Calculated properties

EAM (force field) predicts that NiCu2Al (I4/mmm) (remark: doubtful: it relaxed to a cell whose proportions differ from the given one's by over 8%) has a volume of 12.9 Å³/atom.
GGA-PBEsol predicts that D019 Fe3Ga (P63/mmc) (+1.6% biaxial strain in the (10-10) plane, other dimensions held) has a lowest optical phonon at the zone centre (negative if imaginary) of 133.6 cm⁻¹.
r²SCAN predicts that WRu3 (Pm-3m) has an energy of formation of -0.02 eV/atom.
HSE06 predicts that InGa2N2Sb (Cm) has an energy of formation of 0.01 eV/atom.
HSE06 gives Zr6WPt (I4/mmm) (remark: without LO-TO splitting) a top optical phonon of 211 cm-1.
HSE06 gives BaScF5 (P4/mmm) (with the lattice vectors of BaYF5) a calculated band gap of 6.74 eV.
HSE06 predicts that Ti3Mo2WB6 (C2) has a calculated band gap of 0.00 eV.
SevenNet-l3i5 (machine-learned potential) predicts that YNi2Zn3 (P6/mmm) has a bulk modulus of 124 GPa.
HSE06 gives SnSi4 (I-4m2) (with the lattice vectors of GeSi4) a calculated smallest direct gap of 0.494 eV.
PET-OMat-S (machine-learned potential) predicts that Al2Sn2Se3S (Fmm2) ([010] axis strained uniaxially by -4.5%) has an energy relative to the unstrained cell of 5.914 meV/atom and a uniaxial stress, positive in tension of -1.694 GPa.
optPBE-vdW gives MoPt3 (Pmmn) an energy of formation of -0.29 eV/atom.
PET-MAD-S 1.6 (machine-learned potential) predicts that MgScPtCu (F-43m) (remark: without LO-TO splitting) has a top optical phonon of 281 cm-1.
PBEsol+DMFT predicts that Nb2MnRu (Fm-3m) has a largest lasting moment of a d shell in the paramagnet of 0.725 μB, a largest instantaneous moment of a d shell of 2.037 μB and a mass enhancement of the quasiparticles of 1.444.
r²SCAN predicts that Zr2RuAl3 (R-3m) has an energy of formation of -0.67 eV/atom.
PET-OMat-S (machine-learned potential) predicts that TiBC (P6_3/mmc) (remark: without LO-TO splitting) has a top optical phonon of 950 cm-1.
GGA-PBEsol gives TiPdNiGa (F-43m) (with the lattice vectors of TiPdNiAl) (remark: without LO-TO splitting) a top optical phonon of 224 cm-1.
r²SCAN predicts that CsK3NaH5 (Cm) has a density of 2.004 g/cm³, a mean distance to the nearest neighbour of 2.654 Å, a lattice constant a of 13.32 Å, a lattice constant b of 3.913 Å, a lattice constant c of 10.01 Å and a β of the conventional cell of 118.0 °.
r2SCAN+D3(BJ)-ATM predicts that Sc2AgP2O (C2/m) has a density of states within about 0.4 eV of the Fermi level of 0.086 states/eV per atom.
r2SCAN+D3(BJ)-ATM gives SiGeO4 (Cm) a volume of 16.1 Å³/atom.
SG4 gives TaRuCo (P6_3/mmc) (at a pressure of 3 GPa) a lowest optical phonon at the zone centre (negative if imaginary) of 90.84 cm⁻¹.
HSE06 gives CaNi3B (P4mm) an energy of formation of -0.17 eV/atom.
rev-vdW-DF2 predicts that LaNi2Si (R-3m) (remark: doubtful: the average over energy may be far from the value at the Fermi level itself, and can even change the other way) has a density of states within about 0.2 eV of the Fermi level of 0.698 states/eV per atom.
MS1 predicts that ScAuPtZn (F-43m) has an energy of formation of -0.80 eV/atom.
HISS predicts that Hf2ZrTi3N6 (C2/m) (remark: doubtful: the cells may differ in a second way, such as a distortion that only some of them made, so their differences needn't come from the stated change) has a density of states within about 0.4 eV of the Fermi level of 0.278 states/eV per atom and an energy of mixing from HfTiN2 and ZrTiN2 in the R-3m structure of -1.404 meV/atom.
GGA-PBEsol predicts that CdZn4S3Se2 (R3m) has an elastic constant C13 of 42.56 GPa, an elastic constant C33 of 130.8 GPa, an elastic constant C44 of 22.52 GPa, a Poisson's ratio (Hill average) of 0.323, a longitudinal speed of sound in a polycrystal of 4.624 km/s and a transverse speed of sound in a polycrystal of 2.366 km/s.
optPBE-vdW predicts that TaIrSi2 (Pmc2_1) has a volume of 15.0 Å³/atom.
r2SCAN+rVV10 predicts that Ba2SrMg2P4 (C2/m) has a mean electron mass of 0.38 m_e.
PBEsol+U gives LiRuF6 (P312) a largest spin moment on one atom of 1.964 μB.
PBEsol+DMFT predicts that TiGe (Cmcm) has a largest lasting moment of a d shell in the paramagnet of 0.097 μB, a largest instantaneous moment of a d shell of 1.644 μB and a mass enhancement of the quasiparticles of 1.170.
GGA-PBEsol predicts that La2PdZnO6 (R-3) has a lattice constant a of 5.655 Å, a lattice constant c of 13.16 Å, a density of 7.456 g/cm³ and a mean distance to the nearest neighbour of 2.076 Å.
PET-MAD-S 1.6 (machine-learned potential) predicts that Zr4CN3 (R-3m) has a lowest optical phonon at the zone centre (negative if imaginary) of 115.1 cm⁻¹.
EAM (force field) predicts that AuBe5-type ZrNi5 (F-43m) (remark: without LO-TO splitting) has a top optical phonon of 445 cm-1.